Crystal & Symmetry & Case & observed & Theory & Remark & Result \\
\hline
TiNbAlC & P-3m1 & - & - & r²SCAN & - & crystal density 5.245 g/cm3; average nearest-neighbour interatomic distance 2.329 Å; cell parameter a 3.079 Å; c 13.86 Å; average nearest-neighbor distance at the 3-coordinate Nb site 2.177 Å \\
IrSn$_{2}$ & Fm-3m & (110) in-plane biaxial strain of -0.75% & - & r²SCAN & - & crystal density 11.08 g/cm3; average nearest-neighbour interatomic distance 2.747 Å; shortest bond length from Ir to its first coordination sphere 2.747 Å; longest Ir–neighbour distance in the first coordination sphere 2.763 Å; lattice strain perpendicular to the (110) planes 0.963 % \\
Sc$_{2}$Nb$_{6}$AsP$_{3}$ & Amm2 & - & - & r²SCAN & - & crystal density 6.670 g/cm3; average nearest-neighbour interatomic distance 2.651 Å; cell parameter a 5.376 Å; unit cell dimension b 5.375 Å; c 14.04 Å; average distance from the Nb site to the atoms in its nearest-neighbour shell 2.814 Å \\
TiCo$_{6}$Ge$_{6}$ & P6/mmm & - & - & r²SCAN & - & crystal density 8.486 g/cm3; average nearest-neighbour interatomic distance 2.417 Å; cell parameter a 4.988 Å; c 7.602 Å; average nearest-neighbor distance at the 20-coordinate Ti site 2.997 Å \\
BeCu$_{2}$GeO$_{4}$ & I-4 & - & - & r²SCAN & - & crystal density 5.549 g/cm3; average nearest-neighbour interatomic distance 1.774 Å; cell parameter a 4.529 Å; c 7.958 Å; average nearest-neighbor distance at the 4-coordinate Cu site 2.105 Å \\
MgCd$_{2}$Y$_{3}$Au$_{2}$Ag & Amm2 & Amm2 site ordering, fraction of unlike pairs = 33% & - & r²SCAN & - & crystal density 8.278 g/cm3; average nearest-neighbour interatomic distance 2.888 Å; cell parameter a 7.961 Å; unit cell dimension b 13.31 Å; c 7.708 Å \\
MnSnGe & I4mm & - & - & r²SCAN & doubtful & crystal density 7.100 g/cm3 \\
Pd$_{6}$S & R-3m & - & - & r²SCAN & - & crystal density 10.62 g/cm3; average nearest-neighbour interatomic distance 2.569 Å; cell parameter a 4.407 Å; c 18.71 Å; average nearest-neighbor distance at the 8-coordinate S site 2.636 Å \\
Li$_{2}$AgF$_{3}$ & P-3m1 & - & - & HSE06 & - & crystal density 4.861 g/cm3; average nearest-neighbour interatomic distance 2.109 Å; cell parameter a 2.956 Å; c 8.069 Å; average nearest-neighbor distance at the 6-coordinate Li site 2.044 Å \\
ZrMoSi & P-62m & - & - & r²SCAN & - & crystal density 7.089 g/cm3; average nearest-neighbour interatomic distance 2.640 Å; cell parameter a 7.061 Å; c 3.503 Å; closest interatomic contact involving molybdenum 2.519 Å \\
MoW$_{2}$Al$_{6}$ & C222 & - & - & r²SCAN & - & crystal density 7.605 g/cm3; average nearest-neighbour interatomic distance 2.638 Å; cell parameter a 4.813 Å; unit cell dimension b 8.388 Å; c 6.766 Å; average nearest-neighbor distance at the 10-coordinate Mo site 2.725 Å \\
Sr$_{2}$ZrTiO$_{6}$ & P4/mmm & - & - & r²SCAN & - & crystal density 5.164 g/cm3; average nearest-neighbour interatomic distance 2.143 Å; cell parameter a 4.052 Å; c 8.036 Å; average nearest-neighbor distance at the 12-coordinate Sr site 2.858 Å \\
Au3Si & Pm-3m & - & - & r²SCAN & - & crystal density 15.02 g/cm3; average nearest-neighbour interatomic distance 2.892 Å; cell parameter a 4.090 Å; average nearest-neighbor distance at the 12-coordinate Au site 2.892 Å \\
Al$_{3}$Cu$_{2}$Co$_{2}$ & C2/m & - & - & GGA-PBEsol & - & crystal density 6.346 g/cm3; average nearest-neighbour interatomic distance 2.431 Å; cell parameter a 8.731 Å; unit cell dimension b 2.795 Å; c 7.021 Å; β (conventional cell) 95.43 deg \\
Sc3Hf2TaRu6 & Cmmm & - & - & r²SCAN & - & crystal density 10.80 g/cm3; average nearest-neighbour interatomic distance 2.739 Å; cell parameter a 4.523 Å; unit cell dimension b 13.56 Å; c 6.415 Å; average nearest-neighbor distance at the 12-coordinate Ru site 2.904 Å \\
TaAu & P4/mmm & - & - & r²SCAN & - & crystal density 18.12 g/cm3; average nearest-neighbour interatomic distance 2.896 Å; cell parameter a 2.896 Å; c 4.129 Å; average nearest-neighbor distance at the 12-coordinate Au site 2.904 Å \\
Ni$_{5}$BiIn$_{9}$ & P31m & - & - & r²SCAN & - & crystal density 8.540 g/cm3; average nearest-neighbour interatomic distance 2.649 Å; cell parameter a 7.705 Å; c 5.808 Å; average nearest-neighbor distance at the 11-coordinate Bi site 3.266 Å \\
LaAg$_{2}$InO$_{2}$Se$_{2}$ & P4mm & - & - & r²SCAN & - & crystal density 7.191 g/cm3; average nearest-neighbour interatomic distance 2.506 Å; cell parameter a 4.028 Å; c 9.383 Å; average nearest-neighbor distance at the 4-coordinate In site 2.208 Å \\
Mo2STe3 & P-6m2 & P3m1 order with 12% unlike pairs & - & rev-vdW-DF2 & - & crystal density 7.182 g/cm3; average nearest-neighbour interatomic distance 2.655 Å; cell parameter a 3.440 Å; c 27.38 Å \\
CdSiO3 & Pnma & - & CdSiO3 (P21/c): density 4.928 g/cm³ & r²SCAN & - & crystal density 6.791 g/cm3; average nearest-neighbour interatomic distance 1.899 Å; cell parameter a 5.078 Å; unit cell dimension b 7.171 Å; c 5.063 Å; average nearest-neighbor distance at the 6-coordinate Si site 1.821 Å \\
BiSe2 & Ibam & - & - & r²SCAN & - & crystal density 7.189 g/cm3; average nearest-neighbour interatomic distance 2.976 Å; cell parameter a 5.910 Å; unit cell dimension b 7.572 Å; c 15.15 Å; average distance from the Se site to the atoms in its nearest-neighbour shell 2.967 Å \\
NiSe2 & P-3m1 & - & NiSe2 (cubic, Pa-3): density 6.795 g/cm³ (293 K, X-ray cell volume) & r2SCAN+rVV10 & - & crystal density 6.606 g/cm3; average nearest-neighbour interatomic distance 2.382 Å; cell parameter a 3.543 Å; c 5.010 Å; closest interatomic contact involving nickel 2.382 Å \\
CaAg$_{2}$GeS$_{3}$Se & P2$_{1}$ & - & - & HSE06 & - & crystal density 4.306 g/cm3; average nearest-neighbour interatomic distance 2.380 Å; cell parameter a 7.038 Å; unit cell dimension b 6.666 Å; c 8.283 Å; β (conventional cell) 91.62 deg \\
LiCuIn$_{2}$Se$_{2}$S$_{2}$ & C2 & - & - & HSE06 & - & crystal density 4.571 g/cm3; average nearest-neighbour interatomic distance 2.424 Å; cell parameter a 8.083 Å; unit cell dimension b 11.48 Å; c 5.709 Å; β (conventional cell) 134.3 deg \\
zinc-blende beryllium telluride & - & ε_[110] = -2.4%, uniaxial & unstrained BeTe (zincblende, F-43m): density 5.09 g/cm³ (calculated (X-ray) density) & HSE06 & - & crystal density 5.162 g/cm3; average nearest-neighbour interatomic distance 2.416 Å; shortest bond length from Be to its first coordination sphere 2.416 Å; longest Be–neighbour distance in the first coordination sphere 2.436 Å; mean strain normal to the load axis 0.468 % \\
CaSr4O5 & C2/m & - & - & r²SCAN & - & crystal density 4.708 g/cm3; average nearest-neighbour interatomic distance 2.510 Å; cell parameter a 11.97 Å; unit cell dimension b 3.604 Å; c 8.843 Å; β (conventional cell) 119.5 deg \\
BSb (boron antimonide) & P4$_{2}$/mnm & - & - & HSE06 & - & crystal density 5.838 g/cm3; average nearest-neighbour interatomic distance 2.245 Å; cell parameter a 6.393 Å; c 3.690 Å; average nearest-neighbor distance at the 4-coordinate Sb site 2.269 Å \\
MoZn$_{7}$ & Fm-3m & - & - & GGA-PBEsol & - & crystal density 8.123 g/cm3; average nearest-neighbour interatomic distance 2.715 Å; cell parameter a 7.678 Å; average nearest-neighbor distance at the 12-coordinate Mo site 2.715 Å \\
Au2C2N2SeS & Pm & - & - & GGA-PBEsol & - & crystal density 4.921 g/cm3; average nearest-neighbour interatomic distance 1.520 Å; cell parameter a 6.410 Å; unit cell dimension b 4.099 Å; c 7.735 Å; β (conventional cell) 112.4 deg \\
Zr3Ru4Ge4 & Immm & - & - & r²SCAN & - & crystal density 8.839 g/cm3; average nearest-neighbour interatomic distance 2.557 Å; cell parameter a 3.933 Å; unit cell dimension b 6.957 Å; c 13.30 Å; average distance from the Zr site to the atoms in its nearest-neighbour shell 2.922 Å \\
Rb2CoF6 & Fm-3m & -3.6% uniaxial strain along [001] & - & r²SCAN & - & crystal density 3.782 g/cm3; average nearest-neighbour interatomic distance 2.101 Å; shortest bond length from Rb to its first coordination sphere 2.980 Å; longest Rb–neighbour distance in the first coordination sphere 3.045 Å; mean strain normal to the load axis 1.274 % \\
Y$_{4}$SeS$_{4}$ & C2/m & - & - & r²SCAN & - & crystal density 4.264 g/cm3; average nearest-neighbour interatomic distance 2.722 Å; cell parameter a 13.20 Å; unit cell dimension b 3.946 Å; c 9.763 Å; β (conventional cell) 120.4 deg \\